First-principles data

When orthorhombic Sr2FeGe2O7 (P2_12_12) is calculated with r2SCAN+U, the nearest-neighbour bond length d(Ge–O) is 1.72 angstrom, the nearest-neighbour bond length d(Fe–O) is 1.98 angstrom and the nearest-neighbour bond length d(Sr–O) is 2.57 angstrom.